First-principles data

1. tetragonal CaMoO4(101)/monoclinic GdNbO4(110) interface, lattice match 2: r²SCAN+rVV10 ideal work of separation 1.48 J m⁻², shortest interatomic distance across the interface 2.33 Å, interface dipole 0.411 eV
2. trigonal MgI2(0001)/SnSe(100) [Pnma] interface: r²SCAN+rVV10 ideal work of separation 0.242 J m⁻², shortest interatomic distance across the interface 3.74 Å, interface dipole -0.170 eV
3. hexagonal Hf2S(0001)/hexagonal BN(0001) interface: r²SCAN+rVV10 (remark: this method failed a lab check: work of separation) ideal work of separation 0.775 J m⁻²
4. Pca21 Bi2MoO6(100) on P4mm BaTiO3(110): r²SCAN+rVV10 ideal work of separation 1.90 J m⁻², shortest interatomic distance across the interface 1.82 Å, interface dipole 0.589 eV
5. orthorhombic Ca2Ge(100)/orthorhombic SrCaSi(100) interface: r²SCAN+rVV10 ideal work of separation 1.63 J m⁻², shortest interatomic distance across the interface 3.05 Å, interface dipole 0.446 eV
6. Fm-3m Ca(110) on P63/mmc Hf(10-11): r²SCAN+rVV10 ideal work of separation 1.82 J m⁻², shortest interatomic distance across the interface 3.16 Å, contact potential difference (CPD) -1.10 eV
7. Fe(110)–HfGeO4(001) interface: r²SCAN+rVV10 (remark: this method failed a lab check: a work of adhesion's change between two substrates) ideal work of separation 2.05 J m⁻², adhesion work (no more than twice the surface energy of the metal) 2.05 J m⁻², contact angle θ 106 deg
8. hexagonal GaN(11-20)/tetragonal ZrO2(100) interface: r²SCAN+rVV10 ideal work of separation 1.33 J m⁻², shortest interatomic distance across the interface 1.89 Å, interface dipole 1.38 eV
9. cubic AgCl(110)/cubic IrP3(110) interface, lattice match 2: r²SCAN+rVV10 ideal work of separation 1.34 J m⁻², shortest interatomic distance across the interface 2.35 Å, interface dipole 1.21 eV
10. hexagonal Ru(0001)/cubic LaCd(111) interface: r²SCAN+rVV10 ideal work of separation 3.27 J m⁻², shortest interatomic distance across the interface 2.40 Å, contact potential difference (CPD) 2.55 eV
11. P63/mmc Ti(0001) on Fm-3m NaI(100), fit 2: r²SCAN+rVV10 (remark: this method failed a lab check: work of separation) ideal work of separation 0.691 J m⁻²
12. Pnma SrHfO3(001) on F-43m CdS(110): r²SCAN+rVV10 ideal work of separation 1.25 J m⁻², shortest interatomic distance across the interface 2.33 Å, interface dipole -0.869 eV
13. tetragonal SrO2(001)/tetragonal BaO2(001) interface: r²SCAN+rVV10 ideal work of separation 0.434 J m⁻², shortest interatomic distance across the interface 2.56 Å, interface dipole 0.0374 eV
14. rock-salt MgO(100)/hexagonal SrAgP(10-14) interface, lattice match 2: r²SCAN+rVV10 ideal work of separation 0.584 J m⁻², shortest interatomic distance across the interface 2.27 Å, interface dipole -0.629 eV
15. Cu3Au(111)–tetragonal zirconia-structured HfO2(001) interface: r²SCAN+rVV10 (remark: this method failed a lab check: a work of adhesion's change between two substrates) ideal work of separation 0.790 J m⁻², adhesion work (no more than twice the surface energy of the metal) 0.788 J m⁻², contact angle θ 121 deg
16. orthorhombic PdSi(101)/B1 NaI(110) interface, lattice match 2: r²SCAN+rVV10 (remark: this method failed a lab check: work of separation) ideal work of separation 0.485 J m⁻²